Simulation summary

According to DFT-PBE, ordered Al1.25In0.75O3 (space group P1) has a mean nearest-neighbour (NN) distance of aluminum for a coordination number of 6 of 1.963 Å.